Q: What does rev-vdW-DF2 give for the band of the O-H stretch of OH bonded to Si (one mode per cell) at the reacting site after the step O-SiMe3* + SiH2Cl2 → O-SiH2Cl* + SiMe3Cl (earlier: SiMe3(NMe2) binds at O-H and loses NMe2 as HNMe2) on α-cristobalite SiO2(101) slab bearing 4.9 single silanols (≡Si-OH) per square nanometer of surface (simulation cell of 1.6 nm²) (remark: such values missed their lab check in r2SCAN+rVV10; the product may have lower forms)?
A: The harm. freq. is 3705 cm^-1.